Calculated properties

With r²SCAN, we obtain for ordered Cs$_{0.5}$Li$_{1.5}$Pt$_{3}$(0001) (space group No. 162) a work function of 1.03 eV.
With r²SCAN, we obtain for Ge2 La1 Rh2(103) (space group No. 139) a work function of 3.92 eV.